compound	case	theory	remark	total EI cross section (50 eV) [Å²]	total EI cross section (70 eV) [Å²]	total EI cross section (100 eV) [Å²]	total EI cross section (200 eV) [Å²]	total EI cross section (500 eV) [Å²]	total EI cross section (1000 eV) [Å²]
gaseous HfBr	name: hafnium monobromide	binary-encounter-Bethe (BEB) theory on G0W0 levels//ωB97X-D3(BJ)	not checked against measurements	11.1	10.7	9.78	7.14	3.95	2.34
gaseous RhCp(thf)	name: (cyclopentadienyl)(tetrahydrofuran)rhodium	binary-encounter-Bethe (BEB) theory on G0W0 levels//ωB97X-D3(BJ)	not checked against measurements	33.2	34.7	33.6	26.7	15.7	9.53
gaseous Cr(PF3)	name: (trifluorophosphine)chromium	binary-encounter-Bethe (BEB) theory on G0W0 levels//ωB97X-D3(BJ)	not checked against measurements	10.2	11.1	11.3	9.80	6.31	3.98
gaseous Zn(MeCp)2	name: bis(methylcyclopentadienyl)zinc	binary-encounter-Bethe (BEB) theory on G0W0 levels//ωB97X-D3(BJ)	not checked against measurements	30.8	32.6	31.8	25.7	15.5	9.55
gaseous Mo(NtBu)2(NMe2)	name: bis(tert-butylimido)(dimethylamido)molybdenum	binary-encounter-Bethe (BEB) theory on G0W0 levels//ωB97X-D3(BJ)	not checked against measurements	41.3	43.4	42.0	33.1	19.3	11.7
gaseous Zn(NEt2)	name: (diethylamido)zinc	binary-encounter-Bethe (BEB) theory on G0W0 levels//ωB97X-D3(BJ)	not checked against measurements	16.5	17.5	17.2	14.1	8.68	5.41
gaseous TaCl(OEt)	name: chloro(ethoxo)tantalum	binary-encounter-Bethe (BEB) theory on G0W0 levels//ωB97X-D3(BJ)	not checked against measurements; a ground state's spin is unsure; spin-contaminated	16.3	16.9	16.2	12.7	7.37	4.46